According to r²SCAN+rVV10, BaMgI₄ in I-4 has a density ρ of 4.39 g/cm³, an E_hull (compound itself excluded from the hull) of 156 meV per atom and an E_coh of 3.15 eV atom⁻¹.
According to r²SCAN+rVV10, Cs₂CoCrS₄ in C2/m has a density ρ of 3.73 g/cm³, an E_hull (compound itself excluded from the hull) of 19 meV per atom and an E_coh of 3.87 eV atom⁻¹.